Crystal & Symmetry & Theory & K$_{0}$ [GPa] \\
\hline
Rh3CoNi12 & P4/mmm & GGA-PBEsol & 234 \\
Sc10HfZrAg8 & I4/mmm & PET-MAD-S 1.6 (machine-learned potential) & 74 \\
ZrSe & Cmcm & SevenNet-0 (machine-learned potential) & 93 \\
BaRh2In5 & Immm & GGA-PBEsol & 65 \\
Sc$_{3}$Y$_{3}$SiSe$_{3}$S$_{2}$ & No. 1 & PET-MAD-S 1.6 (machine-learned potential) & 78 \\
Ta2Mn & I4/mmm & GGA-PBEsol & 241 \\
Mg2Cd3STe4 & R3m & PET-MAD-S 1.6 (machine-learned potential) & 40 \\
Sc6As5Se & C2/m & GGA-PBEsol & 93 \\
Bi$_{2}$GaBa$_{6}$ & No. 189 & PET-MAD-S 1.6 (machine-learned potential) & 22 \\
CoCuO3 & R-3 & GGA-PBEsol & 222 \\
ordered Mg$_{0.2}$Hg$_{0.8}$Se & No. 119 & GGA-PBEsol & 50 \\
BiSb$_{7}$P$_{6}$Se$_{2}$ & No. 8 & PET-OMat-S (machine-learned potential) & 34 \\
vanadyl phosphate & No. 129 & r²SCAN & 69 \\
Mo$_{5}$Ta & No. 12 & r²SCAN & 263 \\
La2Pd2ZnSn & Pmc21 & GGA-PBEsol & 85 \\
CoAg3Al4 & C222 & MACE-MPA-0 (machine-learned potential) & 104 \\